{"compound": "GaN(10-10), with one NH2 on each top Ga and one H on each top N", "system": "band of the scissor of NH2 bonded to Ga (2 modes per cell) at the reacting site after the step N-H* + HfCl4 → N-HfCl3* + HCl, 1.0 nm² cell", "method": "rev-vdW-DF2", "remark": "not checked against measurements; the product may have lower forms", "infrared band strength per cell for out-of-plane polarisation [km/mol]": 5.6}
{"compound": "MgO", "space_group": "Fm-3m", "system": "Li-on-Mg substitution next to a N-on-O substitution, charge +1, spin 1/2, about C1 symmetry, nucleus: O with 5 Mg at 2.02 to 2.07 Å and 1 Li at 2.30 Å, 2.73 Å from the atom with the most spin", "method": "HSE06", "remark": "this charge is never the stable one", "a_iso(¹⁷O) [MHz]": -3.97, "¹⁷O anisotropic HFCC A_aniso (A∥ = A_iso + 2A_aniso) [MHz]": -4.42, "oxygen-17 quadrupole coupling constant (QCC) [MHz]": 1.10, "EFG asymmetry parameter η": 0.44, "site spin magnetisation (Voronoi-cell integration) [electrons]": 0.024, "local s-channel spin population (PAW-sphere projection) [electrons]": 0.001}
{"compound": "amorphous In-Ga-Zn-O (In:Ga:Zn = 1:4:1)", "system": "O atom (bonded to 2 In and 1 Ga; 3.44 Å from the defect) at interstitial H (charge +1; as a hydroxyl; nearest metals Ga at 2.3 Å, In at 2.5 Å, In at 2.5 Å, Ga at 2.6 Å and Ga at 2.8 Å)", "method": "r²SCAN", "remark": "not checked against measurements; a learned potential made the glass; without the cell's charged background, about 0.2 eV higher per unit of positive charge; with the core hole its sign may differ", "ΔE_B(O 1s, initial state) with respect to the pristine-film O average [eV]": -0.05, "ΔE_B(O 1s, initial state) with respect to the same site in the defect-free cell [eV]": 0.04}
{"compound": "CH₃CH(CH₃)NCCH₃(ads) → CH₃CH(CH₃)NCCH₂(ads) + H(ads) on Al/Cu-terminated η2-CuAl(001) in the b < c < a axis setting", "method": "harmonic transition-state theory on RPBE//rev-vdW-DF2", "log₁₀ of the forward rate constant k_f (s⁻¹) at 200 °C": 0.4, "log₁₀ of the forward rate constant k_f (s⁻¹) at 300 °C": 2.5, "log₁₀ of the forward rate constant k_f (s⁻¹) at 400 °C": 3.9, "log10 of the backward rate constant in site⁻¹ s⁻¹ at 300 °C and unit coverages": 4.9}
{"compound": "Al", "space_group": "Fm-3m", "system": "pair of Mn atoms, each substituting for Al,, periodic simulation cell of 108 sites", "method": "RPBE on rescaled r²SCAN geometries", "remark": "the same calculation in r2SCAN missed its lab check on indium's pairs in Cu and Ag; may not be converged with the k-mesh", "maximum binding energy among the configurations examined (attraction positive) [eV]": 0.059}
{"compound": "clean GaAs(110) (ε_∥ = −3.0%)", "system": "reaction AsH3(g) → AsH2* + H* (dissociative adsorption; AsH2 goes to the Ga atom and H to the As atom) at two bonded surface atoms (bare Ga and bare As), periodic surface cell, 1.27 nm²", "method": "transition-state theory on ωB97M-V//r²SCAN+rVV10", "remark": "r2SCAN+rVV10 missed its lab check on barriers", "log10 of the rate in s⁻¹ per unoccupied site for gas-phase reactant at 1 Torr crossing the barrier at 400 °C": -3.8, "log10 of the rate in s⁻¹ per unoccupied site for gas-phase reactant at 1 Torr crossing the barrier at 550 °C": -2.6, "log10 of the rate in s⁻¹ per unoccupied site for gas-phase reactant at 1 Torr crossing the barrier at 700 °C": -1.7, "log10 k_ads→TS (k in s⁻¹) at 400 °C": 2.1, "log10 k_ads→TS (k in s⁻¹) at 550 °C": 4.1, "log10 k_ads→TS (k in s⁻¹) at 700 °C": 5.5}
{"compound": "transition state for gas-phase addition of HI to MoOCl₃ to form Mo(OH)Cl₃I", "system": "doublet PES", "method": "ωB97X-D3(BJ)", "breaking H–I bond length [Å]": 1.89, "H-I Mayer bond order (breaking bond)": 0.50, "length of the developing molybdenum–iodine bond [Å]": 2.90, "Mayer bond order between the bond-forming Mo and I atoms": 0.67, "length of the developing hydrogen–oxygen bond [Å]": 1.25, "Mayer bond order between the bond-forming H and O atoms": 0.38}
{"compound": "β-ZrF4(-111)", "system": "ligand transfer F* + SOCl2 → Cl* + SOFCl, which hands Cl to a top Zr atom (originally bonded to 6 F), 1.80 nm² cell", "method": "RPBE//r²SCAN+rVV10", "remark": "not checked against measurements; includes a rearrangement after desorption", "reaction energy of the product desorption step [eV]": -0.84}
{"compound": "adsorbed WF₆ on Ge(110):H with every surface Ge site bearing one H", "system": "molecularly adsorbed at 0.74 per nm²", "method": "HSE06-D3//r²SCAN+rVV10", "remark": "not checked against measurements; the gap nearly closes, so it's sensitive to the cell and method", "adsorption energy, defined as E(adsorbate/surface) − E(surface) − E(free adsorbate) [eV]": -0.27}
{"compound": "AlOs", "space_group": "Pm-3m", "system": "substrate-free layer, 0.64 nm thick, parallel to the (110) plane, 3-monolayer film, J ∥ [001], 300 K", "method": "r²SCAN", "remark": "not checked against measurements", "ballistic Landauer conductance per unit width at μ − E_F = -0.2 eV [G₀/nm]": 8.52, "ballistic Landauer conductance per unit width at μ − E_F = -0.1 eV [G₀/nm]": 8.43, "ballistic Landauer conductance per unit width at μ − E_F = +0.1 eV [G₀/nm]": 9.55, "ballistic Landauer conductance per unit width at μ − E_F = +0.2 eV [G₀/nm]": 8.14}
{"compound": "reaction HCOOH* → HCO* + OH* on Ir(111) precovered with 1.9 hfac per nm²", "system": "1.61 nm² cell, hfac: hexafluoroacetylacetonate", "method": "harmonic transition-state theory on RPBE//rev-vdW-DF2", "remark": "the layer rearranges into a higher form than its reference, and a lower one may exist", "log10 of the backward rate constant in site⁻¹ s⁻¹ at 300 °C and unit coverages": 8.0}
{"compound": "HfZrO4", "space_group": "Pc", "system": "Ga on Hf's site next to W on Hf's site, polar orthorhombic phase, Hf and Zr in alternate (001) planes, charge 0, spin 1/2, about C1 symmetry, nucleus: O with 1 W at 2.04 Å, 2 Zr at 2.15 to 2.33 Å and 1 Hf at 2.31 Å, 2.04 Å from the atom with the most spin", "method": "r²SCAN on HSE06 geometries", "remark": "in a test radical the isotropic part was over 25% off the all-electron value", "a_iso(¹⁷O) [MHz]": -3.77, "¹⁷O anisotropic HFCC A_aniso (A∥ = A_iso + 2A_aniso) [MHz]": -4.87}